Simulation summary

## orthorhombic La2Ir2O7(131) (Cmc21)
r²SCAN results
remark: perhaps lowered by a distortion
surface formation energy: 0.89 J m-2